Calculated properties

Compound & Space group & Case & Method & Remark & Defect formation energy [eV] \\
\hline
trigonal CdPb₂Te₃ & P3̄m1 & neutral vacant cadmium site, relative to the pure elements, supercell of 24 atoms & PET-OMat-S (machine-learned potential) & - & 1.46 \\
rhombohedral ordered Si₃.₅Ge₁.₅C₂ & R3 & neutral vacant carbon site (site 2 of 2), relative to the pure elements, supercell of 42 atoms & r²SCAN & - & 2.10 \\
YHfGe & P4/nmm & neutral Hf vacancy, 24-atom cell, from the pure elements & r2SCAN+SOC & doubtful: it includes the strain energy of another functional's geometry & 1.83 \\
La2Ir3RhGe4 & P-4m2 & neutral Ir-on-Ge antisite (site 3 of 3), 30-atom cell, from the pure elements & optB88-vdW & doubtful: it includes the strain energy of another functional's geometry & 1.58 \\
TiSnS2Se2 & P3m1 & neutral S vacancy (site 3 of 4), 48-atom cell, from the pure elements & LDA & doubtful: it includes the strain energy of another functional's geometry & 2.06 \\
monoclinic SnPb₄S₄Se & Cm & neutral vacant sulfur site (site 1 of 4), relative to the pure elements, supercell of 30 atoms & PET-MAD-S 1.6 (machine-learned potential) & - & 2.83 \\
HfTiS4 & P21/m & neutral S vacancy (next to 3 Ti), 36-atom cell, from the pure elements & r2SCAN+D3(BJ) & - & 2.25 \\
rhombohedral Al₂Pt₇CaBa₂ & R3̄m & neutral vacant aluminum site, relative to the pure elements, supercell of 48 atoms & TM & doubtful: it includes the strain energy of another functional's geometry & 2.89 \\
tetragonal CoRuSrAs₂ & I4̄m2 & neutral ruthenium-on-cobalt antisite defect, relative to the pure elements, supercell of 25 atoms & PET-OMat-S (machine-learned potential) & - & -0.09 \\
tetragonal AgAu₂ & I4₁/amd & neutral silver-on-gold antisite defect (next to 4 Ag and 8 Au), Au-rich limit, 24-atom supercell & r²SCAN & - & 0.11 \\
YSc2Al & P4/mmm & neutral Al vacancy, 32-atom cell, from the pure elements & r2SCAN+SOC & doubtful: it includes the strain energy of another functional's geometry & 3.43 \\
monoclinic SnZn₅La₂ & P2₁/m & neutral interstitial lanthanum, relative to the pure elements, supercell of 32 atoms & vdW-DF2 & doubtful: it includes the strain energy of another functional's geometry & 2.15 \\
orthorhombic AlIn₂Sc₅N₈ & C222 & neutral vacant scandium site (site 1 of 4), relative to the pure elements, supercell of 48 atoms & PBEsol & doubtful & 8.51 \\
tetragonal Ni₅MnP & P4/mmm & neutral vacant phosphorus site, relative to the pure elements, supercell of 28 atoms & MACE-MPA-0 (machine-learned potential) & - & 3.56 \\
Ti4Al5 & I4/mmm & neutral Ti-on-Al antisite (next to 8 Al and 4 Ti), 27-atom cell, Al-rich & mBEEF & doubtful: it includes the strain energy of another functional's geometry & 1.82 \\
monoclinic ordered Sc₀.₅Al₀.₅N & P2/m & neutral hydrogen at an interstitial site, relative to the pure elements, supercell of 24 atoms & LDA & doubtful: it includes the strain energy of another functional's geometry & 1.46 \\
monoclinic Nb₄Ta₂As₃P₃ & Cm & neutral vacant tantalum site (next to 2 As and 4 P), relative to the pure elements, supercell of 36 atoms & r²SCAN & - & 3.82 \\
hexagonal VNb₄N₅ & P6̄m2 & neutral vacant nitrogen site (site 1 of 3), relative to the pure elements, supercell of 40 atoms & MACE-MPA-0 (machine-learned potential) & - & 3.09 \\
orthorhombic ordered In₀.₂₅Al₀.₇₅N & Amm2 & neutral vacant aluminum site (site 2 of 2), relative to the pure elements, supercell of 32 atoms & AM05 & doubtful: it includes the strain energy of another functional's geometry & 8.82 \\
TiVN & P3m1 & neutral N vacancy, 27-atom cell, from the pure elements & r2SCAN+rVV10 & - & 4.50 \\
trigonal SrH₂S₂ & P3̄m1 & neutral vacant sulfur site, relative to the pure elements, supercell of 45 atoms & r2SCAN+rVV10 & - & 2.42 \\
hexagonal Ni₇Ge₄ & P6̄m2 & neutral nickel-on-germanium antisite defect (10-fold site), Ni-rich limit, 33-atom supercell & HSE06 & doubtful: it includes the strain energy of another functional's geometry & -0.17 \\
monoclinic NbZr₄CN₄ & Cm & neutral vacant zirconium site (site 1 of 4), relative to the pure elements, supercell of 30 atoms & r2SCAN+SOC & doubtful: it includes the strain energy of another functional's geometry & 3.02 \\
SrIn2SnO6 & R3 & neutral In-on-Sn antisite, 40-atom cell, from the pure elements & PBEsol & - & 2.36 \\